DFT results

formula	system	theory	remark	initial-state Zn 1s core-level binding energy shift relative to the Zn average in the defect-free film [eV]	initial-state Zn 1s core-level binding energy shift relative to the same atom in the defect-free structure [eV]
amorphous gallium zinc oxide with an atomic Ga:Zn ratio of 1:5	Zn atom (bonded to 4 O; 3.42 Å from the defect) at an O vacancy holding two H (charge +2; as one H on metal and a hydroxyl; the missing O was bonded to 2 Ga and 1 Zn; nearest metals Ga at 1.7 Å, Zn at 2.0 Å, Ga at 2.9 Å, Zn at 3.0 Å and Ga at 3.3 Å)	r²SCAN	not checked against measurements; a learned potential made the glass; without the cell's charged background, about 0.2 eV higher per unit of positive charge; with the core hole its sign may differ	0.17	-0.01